{"compound": "Cu adatom (single) on Cu(111), top layer Cu_3Ir in composition", "method": "PBEsol", "remark": "not checked against measurements; the added element's arrangement is assumed", "activation energy for adatom hopping along the easiest direction [eV]": 0.293}
{"compound": "Ir/TiN(111) (Ti-terminated, clean), single adatom", "method": "RPBE", "remark": "the same calculation in r2SCAN+rVV10 missed its lab check on barriers; the program warned about an electronic state; the slab's magnetism may be an artefact", "activation energy for adatom hopping along the easiest direction [eV]": 0.300}
{"compound": "single Ru adatom on one layer of pseudomorphic Cu on Rh(111)", "method": "PBEsol", "remark": "not checked against measurements; the adatom is metastable, as it's lower once it enters or rearranges the surface; it may sink or react before it hops; it's partly embedded in the top layer; functionals disagree on its spin; the added element's arrangement is assumed", "activation energy for adatom hopping along the easiest direction [eV]": 0.580, "exchange diffusion barrier with a surface atom [eV]": 0.122}
{"compound": "single Cu adatom on one layer of pseudomorphic Au on W(110)", "method": "r2SCAN+rVV10", "remark": "not checked against measurements; the added element's arrangement is assumed", "activation energy for adatom hopping along the easiest direction [eV]": 0.348, "exchange diffusion barrier with a surface atom [eV]": 0.651}
{"compound": "single Ge adatom on a MoS₂ monolayer", "method": "HSE06//r2SCAN+rVV10", "remark": "the same calculation in r2SCAN+rVV10 missed its lab check on barriers; functionals disagree on its spin", "activation energy for adatom hopping along the easiest direction [eV]": 0.228}
{"compound": "isolated Mo adatom on 2 ML of pseudomorphic Nb on Ta(110)", "method": "RPBE", "remark": "not checked against measurements; the added element's arrangement is assumed", "activation energy for adatom hopping along the easiest direction [eV]": 0.350}
{"compound": "single Mo adatom on one layer of pseudomorphic Pt on Ir(111)", "method": "r2SCAN+rVV10", "remark": "not checked against measurements; functionals disagree on its spin; the added element's arrangement is assumed", "activation energy for adatom hopping along the easiest direction [eV]": 0.157}
{"compound": "a single W adatom on one layer of pseudomorphic Ir on Ru(0001)", "method": "PBEsol", "remark": "not checked against measurements; the added element's arrangement is assumed", "activation energy for adatom hopping along the easiest direction [eV]": 0.697}
{"compound": "individual W atom on an uncovered RuAl(110) substrate", "method": "rev-vdW-DF2", "remark": "the same calculation in r2SCAN+rVV10 missed its lab check on barriers", "activation energy for adatom hopping along the easiest direction [eV]": 1.723}
{"compound": "a single Mo adatom on one layer of pseudomorphic Ag on Mo(110)", "method": "RPBE", "remark": "not checked against measurements; the clean slab's structure differs between functionals; the added element's arrangement is assumed", "activation energy for adatom hopping along the easiest direction [eV]": 0.172}
{"compound": "single Mo atom adsorbed on the H-passivated Si(100)-2×1 surface with one H per dimer atom", "method": "rev-vdW-DF2", "remark": "the same calculation in r2SCAN+rVV10 missed its lab check on barriers; the adatom is metastable, as it's lower once it enters or rearranges the surface; it may sink or react before it hops; it lies within the top layers, so is no ordinary adatom; assumes that the spin changes freely along the path", "activation energy for adatom hopping along the easiest direction [eV]": 1.195}
{"compound": "individual Ru atom on an uncovered GaAs(110) substrate", "method": "PBEsol", "remark": "the same calculation in r2SCAN+rVV10 missed its lab check on barriers; it lies within the top layers, so is no ordinary adatom; functionals disagree on its spin", "activation energy for adatom hopping along the easiest direction [eV]": 1.344, "Ea for hopping along the second-fastest diffusion direction [eV]": 2.432}
{"compound": "a single Mg adatom on bare α-quartz SiO2(0001), closed by siloxane bridges", "method": "r2SCAN+rVV10", "remark": "this method missed its lab check on barriers", "activation energy for adatom hopping along the easiest direction [eV]": 0.013}
{"compound": "one adsorbed S atom on an Co(0001) substrate", "method": "RPBE", "remark": "the same calculation in r2SCAN+rVV10 missed its lab check on barriers", "activation energy for adatom hopping along the easiest direction [eV]": 0.204}